First-principles data

According to DFT (PBEsol), the open step edge parallel to [112̄] between (111) terraces of cobalt silicide (CoSi₂) (C1 (fluorite), unreconstructed, vicinal plane: (375), terrace: 9.4 Å wide with a complete Si-Co-Si top layer, step: one layer high, edge: most stable in PBEsol at the centre of the chemical potential window, lowest coordination number: 5 (Si), excess over bulk and terraces: 1 Si per period, site average: Si with coordination number 6 within 2.76 Å) has an outward displacement from the bulk position normal to the vicinal surface of -0.11 Å and an average bond length change relative to bulk of -1.9 %. According to r2SCAN meta-GGA, a complex of a Zr substitutional on Hf and the H interstitial in m-HfO₂ (charge +1, atom: Hf with 7 O at 2.07 to 2.18 Å and 1 H at 2.35 Å, 2.4 Å from the defect) has a ground-state Bader charge of Hf of 2.64 e and a shift in the QTAIM atomic charge of Hf from its value in the defect-free crystal of -0.01 e. According to DFT-LDA, antipolar orthorhombic Hf₀.₅Zr₀.₅O₂ (space group Pbca) with substitutional germanium at 3.12% of cation sites and charge-uncompensated vacancies at 3.12% of O sites (zero pressure, one Zr₁₆Hf₁₅GeO₆₂ SQS) (remark: not checked against measurements) has a smallest pseudocubic lattice constant of 4.957 Å, a length of the middle pseudocubic axis of 5.027 Å and a long-axis lattice parameter of the pseudocubic cell of 5.194 Å. According to r2SCAN+rVV10//rev-vdW-DF2, Ir(111): cyclo[C(CH₃)CH₂CH₂CH₂CH]* → cyclo[C(CH₃)CH₂CH₂CHCH]* + H* (remark: not checked against measurements) has a ΔrE for separately adsorbed species of -0.42 eV. At the r2SCAN+rVV10 level, rutile-structured TiO₂ ((111) epilayer at 25% of the pseudomorphic strain on RhO₂, SG C2/m) (remark: not checked against measurements; its symmetry isn't settled) shows an average bond length dav of Ti of 1.952 Å, a min. Ti bond length of 1.926 Å, an effective CN of Ti atoms of 6, a maximum displacement of titanium atoms from their ideal sites of 0.04 Å and a maximum displacement of oxygen atoms from their ideal sites of 0.01 Å. At the r2SCAN + Boltzmann transport with a constant relaxation time level, tetragonal La₅Cu₄P₄O₄Cl₂ (space group I4/mmm, No. 139) (r2SCAN lattice parameters and atomic positions) (remark: this method missed its lab check on Hall coefficients for a constant mean free path; a component's sign depends on the scattering that is assumed; may not be converged; so anisotropic that a polycrystal's value can lie far from the mean; numerically unsure, as it hardly conducts in one direction) shows a 295 K ordinary Hall coeff. (low field, B along a, − for electrons, + for holes) of 47.0 ×10⁻¹⁰ m³/C, a weak-field ordinary Hall constant at 295 K for a c-axis field (positive if hole-like) of -2.19 ×10⁻¹⁰ m³/C and a 295 K ordinary Hall coeff. (low field, avg. over directions, − for electrons, + for holes) of 30.6 ×10⁻¹⁰ m³/C. At the PBEsol on HSE06 geometries level, C on Si's site next to interstitial O in beta-Si3N4 (space group P63/m) (charge -1, spin 1/2, about C1 symmetry, nucleus: Si with 4 N at 1.71 to 1.74 Å, 1.71 Å from the atom with the most spin) (remark: this charge is never the stable one) shows an atomic spin population (Voronoi partitioning) of 0.014 electrons. At the RPBE//r2SCAN+rVV10 level, the ligand transfer F* + Hhfac → hfac* + HF, which hands hfac to a top La atom (originally bonded to 9 F) on LaF3(0001) (1.33 nm² cell) (remark: not checked against measurements) shows an initial-state adsorption energy E_ads (negative values indicate binding) of 0.42 eV, a ΔE (separated reactants → separated products) of 0.59 eV and a final-state energy before desorption, relative to the separated reactants of 1.06 eV. According to PBEsol + Boltzmann transport with a constant mean free path, orthorhombic Y-Au compound YAu₃ (space group Pmmn, No. 59) (r2SCAN-relaxed structure, a < c < b) (remark: the same calculation in r2SCAN missed its lab check; the mean Hall coefficient's sign depends on the scattering that is assumed) has a 295 K ordinary Hall coeff. (low field, B along a, − for electrons, + for holes) of -0.680 ×10⁻¹⁰ m³/C, an ordinary low-field Hall coefficient RH for B ∥ b at 295 K (negative for electrons) of 0.481 ×10⁻¹⁰ m³/C, a weak-field ordinary Hall constant at 295 K for a c-axis field (positive if hole-like) of 3.06 ×10⁻¹⁰ m³/C and a 295 K ordinary Hall coeff. (low field, avg. over directions, − for electrons, + for holes) of 0.953 ×10⁻¹⁰ m³/C. At the r2SCAN (VASP) level, Bi substituting for Sb at the (110) antiphase boundary in cubic gallium antimonide (GaSb) (space group F4̄3m, No. 216) (0 charge state, referenced to the corresponding site in the bulk) (remark: not checked against measurements) shows an E_site at d = 1.2 Å from the fault center (neighbors: 3 Ga, 1 Sb) of -0.070 eV, a site energy at 3.2 Å from the fault center with 4 Ga neighbors of -0.003 eV and a site energy at 5.4 Å from the fault center with 4 Ga neighbors of -0.003 eV. According to CCSD(T)//ωB97X-D3(BJ), the Br-loss channel forming CrO⁻ in DEA to gaseous CrOBr (remark: not checked against measurements; some of this molecule's thresholds have a large triples correction; a ground state's spin is unsure) has a reaction threshold energy from thermochemistry at 0 K of 2.71 eV. At the transition-state theory on r2SCAN+rVV10 level, the reaction O-H* + AlMe2(OiPr) → O-AlMe(OiPr)* + CH4 (AlMe2(OiPr) = isopropoxodimethylaluminium) at a full inhibitor layer of acetic acid (bound by AcOH + OH* → C2H3O2* + H2O; 3.4 per nm²), less one molecule per cell, on amorphous SiO₂ film surface with an areal OH density of 4.1/nm² (1.45 nm² supercell, gas pressure 10 Pa) (remark: not checked against measurements; one patch of a glass that a learned potential made; the slab has a lower form; with estimated vibrations) shows a log10 of the frequency factor for reaction of the adsorbed molecule in s⁻¹ at 250 °C of 13.5 and a log10 k_fwd (k_fwd in s⁻¹, adsorbed reactant) at 250 °C of 4.7. At the transition-state theory on optB88-vdW//r2SCAN+rVV10 level, the reaction HfCp(OMe)3 → C8H13HfO3* + H* (by C-H scission; HfCp(OMe)3 = (cyclopentadienyl)trimethoxohafnium) at a full inhibitor layer of (dimethylamino)trimethylsilane (bound by SiMe3(NMe2) → SiC5H14N* + ½ H2; 1.9 per nm²), less one molecule per cell, on bare (0001) face of ruthenium (1.57 nm² supercell, gas pressure 10 Pa) (remark: not checked against measurements; an unconfirmed saddle; with estimated vibrations) shows an Arrhenius Ea of the reaction from the adsorbed state at 250 °C of 0.60 eV, a log10 k_fwd (k_fwd in s⁻¹, adsorbed reactant) at 250 °C of 7.3, a log10 of the backward rate constant (s⁻¹) at 250 °C of 5.9 and a log10 of the reaction probability per surface collision at 250 °C of 0.0. At the r2SCAN meta-GGA level, V_O–F complex near the a-Al₂O₃/a-SiO₂ interface (0.6 angstroms inside the Al₂O₃ (amorphous) from interface 1) (remark: one site in one model; shallow levels aren't counted; includes a wider rearrangement of the stack) shows an energetically favored charge state with the Fermi level at the top of the valence band of amorphous Al₂O₃ of 1 e and an equilibrium charge state at EF = EC in a-Al₂O₃ of -1 e. According to r2SCAN meta-GGA, a complex of As on a lattice site and the H interstitial in cubic diamond (C) (lowest-energy structure taken separately for each charge) has a relaxation volume in charge state 0 of 14.3 Å³, a strain derivative of the formation energy in charge state 0 under tensile biaxial strain in the (001) plane of -720 meV/%, a strain derivative of the defect formation energy for uniaxial stress along [110] (tensile strain positive), charge state 0, minimum over defect orientations of -405 meV/% and a rate of change of the formation energy with uniaxial-stress tensile strain along [110], q = 0, highest value over orientations of -305 meV/%. According to RPBE//rev-vdW-DF2, a layer of SiH adsorbed on the scandium/silicon-terminated (010) facet of ScSi (indexed with c < a < b) (1.16 nm² surface supercell) (remark: not checked against measurements; the program warned about an electronic state) has an average formation energy per adsorbate with respect to SiH₄ and H₂ gases, 12.0 adsorbates/nm² of 0.18 eV and an average formation energy per adsorbate with respect to SiH₄ and H₂ gases, 13.8 adsorbates/nm² of 0.29 eV. At the r2SCAN on HSE06 geometries level, a complex of a B substitutional on Si and a B substitutional on Si in 4H-SiC (4H polytype, charge -1, spin 1/2, on the hexagonal site of Si and the hexagonal site of Si, about C1 symmetry, nucleus: C with 4 Si at 1.88 to 1.89 Å, 2.95 Å from the atom with the most spin) (remark: in a test radical the isotropic part was over 25% off the all-electron value) shows an isotropic HFCC for ¹³C of 14.3 MHz and an anisotropic ¹³C HFC A_aniso (A∥ = A_iso + 2A_aniso) of 3.77 MHz. According to transition-state theory on PBEsol with r2SCAN+rVV10's prefactor, a single W adatom on bare AlN(10-10) (remark: the same calculation in r2SCAN+rVV10 missed its lab check on barriers; assumes that the spin changes freely along the path; the prefactor is assumed, and may be tenfold off) has a surface-diffusion hop rate per path, second-lowest-barrier direction, 25 °C of 7.5e-35 s⁻¹, a surface-diffusion hop rate per path, second-lowest-barrier direction, 100 °C of 1.8e-25 s⁻¹, a surface-diffusion hop rate per path, second-lowest-barrier direction, 250 °C of 8.7e-15 s⁻¹ and a surface-diffusion hop rate per path, second-lowest-barrier direction, 400 °C of 7.3e-09 s⁻¹. According to r2SCAN meta-GGA, Ta on Y's site in cubic Y2O3 (space group Ia-3) (on the 24d site with 6 O neighbours at a mean 2.28 Å) has a nearest-neighbour distance dNN of Ta (neighbour: O), charge 0 of 1.97 Å, an off-center displacement of Ta (charge state 0) of 0.54 Å, a nearest-neighbour distance dNN of Ta (neighbour: O), charge -1 of 1.97 Å and an off-center displacement of Ta (charge state -1) of 0.63 Å. According to ωB97M-V/SMD//B3LYP-D4, the first transition state in the aqueous cleavage of the Nb-O bond of NbO(OH)2-ONbO(OH)2 (a cluster model of Nb2O5) by H2O2 (keeping its O-O bond) (3 further explicit waters, etchant at 1 mol/L, a path on which the metal first binds the new group; at this point: Nb-O forms) has a Nb-O Wiberg bond order (bond to the leaving group) of 0.44, an intrinsic atomic orbital (IAO) charge on the Nb center of 1.88 e, a leaving O atom charge (IAO) of -0.81 e and a Nb-O WBO (bond being formed) of 0.04. According to ωB97M-V//ωB97X-D3(BJ), dissociative ionization of gas-phase NBr₃ by electron impact to give NBr₂⁺ + Br + 2e⁻ (remark: not checked against measurements) has a reaction threshold energy from thermochemistry at 0 K of 10.70 eV. At the TASK level, orthorhombic La-Pd compound LaPd (space group Cmcm, No. 63) (remark: not checked against measurements) shows a ballistic conductance per unit area across the (111) plane of 0.672 ×10¹⁵ S/m² and an average Sharvin conductance per unit area over all plane orientations of 0.623 ×10¹⁵ S/m². At the RPBE-D3//r2SCAN+rVV10 level, Pt(MeCp)Me3 adsorbed on Si(100)-(2×1), with one Cl on each dimer atom (molecular adsorption, coverage 0.85 nm⁻²) (remark: not checked against measurements) shows an adsorption energy (negative if bound) of -0.49 eV. At the LAK on r2SCAN geometries level, an O atom (bonded to 4 Zn; 3.47 Å from the defect) at an O vacancy (charge +2; the missing O was bonded to 4 Zn; nearest metals Zn at 2.0 Å, Zn at 2.4 Å, Zn at 2.4 Å, Zn at 2.5 Å and Zn at 3.2 Å) in amorphous In-Zn oxide (In:Zn = 1:5) (remark: such values missed their lab check; a learned potential made the glass; includes a lasting rearrangement of the glass) shows an oxygen-17 quadrupolar coupling C_Q of 1.76 MHz.